Calculated properties

Formula, Space group, Theory, Result
Ta3MoAl2C2, P3m1, optB88-vdW, density of states N(E) averaged over approximately EF ± 0.2 eV 0.351 states/eV per atom
tetragonal Y4Au3Li, "P4/mmm, no. 123", LDA, density of states N(E) averaged over approximately EF ± 0.2 eV 0.702 states/eV per atom
cubic HfZnNiAl, "F-43m, no. 216", r2SCAN, "density of states N(E) averaged over approximately EF ± 0.2 eV 0.346 states/eV per atom; average Fermi velocity 6.464 10⁵ m/s; Drude ħω_p (rms average over x, y and z) 5.294 eV; bulk resistivity × MFP, directional mean 12.23 10⁻¹⁶ Ω m²"
tetragonal Al4AsS3, "I4/mmm, no. 139", PBEsol, density of states N(E) averaged over approximately EF ± 0.2 eV 0.329 states/eV per atom